BaPtAl$_6$ in P4/mmm, No. 123, Al$_{\mathrm{i}}^{0}$ defect, periodic cell with 32 atoms; SCAN; DOS near E$_F$ (about ±0.4 eV): 0.305 states/eV per atom
monoclinic ZnMoO$_4$, As$_{\mathrm{Zn}}$ defect, 1 out of 4; HSE; a: 4.753 Å; unit-cell parameter b: 5.738 Å; lattice parameter c: 5.029 Å; average distance from the dopant site to its 6 nearest neighbors: 2.239 Å; change in cell volume per atom: 3.896 %